Y6ScInN8 in P2/m, -1.5% biaxial strain in the (100) plane / PBEsol / theoretical band gap 0.35 eV
Sn4Pb2STe5 in P3m1, -1.5% uniaxial strain along [11-20] / LDA / theoretical smallest direct gap 0.307 eV
tetragonal Ni₃Pt in I4/mmm, no spin / RPA@PBEsol (remark: doubtful: it includes the strain energy of another functional's geometry) / energy relative to the ferromagnetic start 84.88 meV per Ni atom
monoclinic C₇H₁₂Cl₆N₆O₆ in C2, at 3 GPa / r²SCAN0 / theoretical smallest direct gap 6.242 eV